Formula	Case	Theory	Remark	Result
clean Ru(0001)	reaction TiBr4 → TiBr4* (between the inhibitors) at a full inhibitor layer of (dimethylamino)trimethylsilane (bound by SiMe3(NMe2) → SiC5H14N* + ½ H2; 1.9 per nm²), cell footprint 1.57 nm², gas pressure set to 10 Pa	transition-state theory on r2SCAN+rVV10	not checked against measurements; from a constrained structure, not a true saddle; other bonds change too; the inhibitors move aside, over an unknown barrier; the top may be a constrained point on the way into the layer; with estimated vibrations	log10 of the backward rate constant (s⁻¹) at 400 °C -0.6
clean W(110)	reaction Hf(NMe2)4 → C8H23HfN4* + H* (by C-H scission; Hf(NMe2)4 = tetrakis(dimethylamido)hafnium) at a full inhibitor layer of tris(dimethylamino)(methyl)silane (bound by SiMe(NMe2)3 → SiC5H15N2* + C2H6N*; 1.3 per nm²), cell footprint 1.48 nm², gas pressure set to 10 Pa	transition-state theory on optB88-vdW//r2SCAN+rVV10	not checked against measurements; a product has no bond to the surface, and might desorb; an unconfirmed saddle; the inhibitors move aside, over an unknown barrier; with estimated vibrations	log10 of the backward rate constant (s⁻¹) at 250 °C 5.0
clean TiN(100) surface	reaction LaCp3 → C15H14La* + H* (by C-H scission, on the surface's metal atoms; LaCp3 = tris(cyclopentadienyl)lanthanum) at a full inhibitor layer of aniline (bound by aniline → C6H6N* + ½ H2; 4.5 per nm²), less one molecule per cell,, cell footprint 1.78 nm², gas pressure set to 10 Pa	transition-state theory on rev-vdW-DF2//r2SCAN+rVV10	not checked against measurements; other bonds change too; with estimated vibrations	log10 of the backward rate constant (s⁻¹) at 250 °C 12.8
clean Cu(111)	reaction C4H11O3Si* + H2O → Si(nBu)(OH)3 + OH* at a full inhibitor layer of butyltrihydroxysilane (bound by Si(nBu)(OH)3 → SiC4H11O3* + ½ H2; 5.4 per nm²), cell footprint 1.48 nm², gas pressure set to 10 Pa	transition-state theory on r2SCAN+rVV10	this method missed its lab check on layers' densities and losses; a higher saddle may lie on the way; a lower path may exist	log10 of the backward rate constant (s⁻¹) at 250 °C 13.0; decadic logarithm of the reaction probability per incident molecule at 250 °C -10.2